| Crystal | Space group | Method | Mass per unit volume [g/cc] | Energy above the convex hull of competing phases [meV atom⁻¹] | Cohesive energy Ec [eV/atom] |
|---|---|---|---|---|---|
| CaFeVO5 | P212121 | r²SCAN | 3.79 | 62 | 5.74 |